{"compound": "Ti2Ta2Co5Ni", "space_group": "P4mm", "method": "LDA", "remark": "doubtful: it includes the strain energy of another functional's geometry", "ΔE_f [eV/atom]": -0.24}
{"compound": "Fe2Co3Ni3", "space_group": "Pmmm", "method": "PBE", "ΔE_f [eV/atom]": -0.05}
{"compound": "Ta3VO10", "space_group": "Pm", "method": "WC", "remark": "doubtful: it includes the strain energy of another functional's geometry", "ΔE_f [eV/atom]": -2.65}
{"compound": "InGaTe2", "space_group": "P4/mmm", "method": "r2SCAN", "ΔE_f [eV/atom]": -0.29}
{"compound": "TiSi2O6", "space_group": "C222", "method": "PBEsol", "ΔE_f [eV/atom]": -2.90}
{"compound": "YAlN2", "space_group": "P4/mmm", "method": "PBEsol", "ΔE_f [eV/atom]": -1.18}
{"compound": "Mg3Cu3Bi4", "space_group": "P-43m", "method": "PET-OMAD-S (machine-learned potential)", "ΔE_f [eV/atom]": 0.14}
{"compound": "YGa2Al3N6", "space_group": "Cm", "method": "r2SCAN", "ΔE_f [eV/atom]": -1.19}
{"compound": "SnCdZn4O6", "space_group": "R3", "method": "WC", "ΔE_f [eV/atom]": -1.45}
{"compound": "4H-silicon carbide", "space_group": "P6_3mc", "method": "PBE", "ΔE_f [eV/atom]": -0.27, "measured": "formation enthalpy -66.6 kJ/mol (4H)"}
{"compound": "Mg4MoN4", "space_group": "P-43m", "method": "PET-OMat-S (machine-learned potential)", "ΔE_f [eV/atom]": -0.28}
{"compound": "MgZn6O7", "space_group": "C2/m", "method": "LDA", "ΔE_f [eV/atom]": -1.92}